We ran DFT-PBE on InGaAl2O6 (R3) (+1% biaxial strain in the (0001) plane) and found that its energy relative to the unstrained structure is 2.565 meV/atom and its ⟨σ∥⟩ (tension positive) is 4.314 GPa.
We ran DFT-PBE on TiV2NbO8 (Cmm2) (+3% shear strain between [001] and [100]) and found that its mean nearest-neighbour distance is 1.918 angstrom and its minimum first-shell distance around Ti is 1.919 angstrom.
When GaAlAsSb (Pmm2) (-1.5% uniaxial strain along [100]) is calculated with DFT-PBEsol, the a-axis length is 4.184 angstrom, the cell length b is 4.121 angstrom, the length of lattice vector c is 5.938 angstrom, the crystallographic density Dx is 4.758 g cm⁻³, the mean nearest-neighbour distance is 2.517 angstrom and the minimum first-shell distance around Sb is 2.604 angstrom.
We ran DFT-PBE on TiNbN2 (P4/mmm) (-2.4% biaxial strain in the (001) plane) and found that its DOS near EF (about ±0.2 eV) is 0.434 states/eV per atom and its Fermi-surface average of vF is 7.945 10⁵ m/s.